Simulation summary

When the reaction Ru(acac)2(CO)2* → Ru(CH3C(O)CHC(CH2)O)(acac)(CO)2* + H* on Ru(10-15) precovered with 1.2 acac per nm² (1.69 nm² cell, acac: acetylacetonate) is calculated with harmonic transition-state theory on optB88-vdW//rev-vdW-DF2 (remark: the same calculation in rev-vdW-DF2 missed its lab check on clean surfaces' barriers; any barrier to entering the layer is left out; may be too fast, as any rise to the separated fragments isn't counted), the log₁₀ of the reaction probability per gas-surface collision at 300 °C, without blocking by the layer is 0.0.

When HCOOH* → COOH* + H* on acac-precovered Mo(110) (2.3 acac/nm²) (1.75 nm² cell, acac: acetylacetonate) is calculated with harmonic transition-state theory on RPBE//rev-vdW-DF2 (remark: the layer has a lower arrangement that the search missed; any barrier to entering the layer is left out; the saddle is mainly another motion than the bond's breaking), the log₁₀ of the reaction probability per gas-surface collision at 300 °C, without blocking by the layer is -6.3.

When Ir(acac)(CO)2* → Ir(CO)2* + acac* on Ir(211)/NH (7.7 NH per nm²) (1.82 nm² cell, acac: acetylacetonate) is calculated with harmonic transition-state theory on optB88-vdW//rev-vdW-DF2 (remark: the same calculation in rev-vdW-DF2 missed its lab check on clean surfaces' barriers; may be too fast, as any rise to the separated fragments isn't counted), the log₁₀ of the reaction probability per gas-surface collision at 300 °C, without blocking by the layer is 0.0.

When the reaction Rh(cod)(Cp)* → Rh(cod)* + (Cp)* on Rh(211) precovered with 1.1 (Cp) per nm² (1.78 nm² cell, cod: 1,5-cyclooctadiene) is calculated with harmonic transition-state theory on rev-vdW-DF2 (remark: this method missed its lab check on clean surfaces' barriers; may be too fast, as any rise to the separated fragments isn't counted), the log₁₀ of the reaction probability per gas-surface collision at 300 °C, without blocking by the layer is 0.0.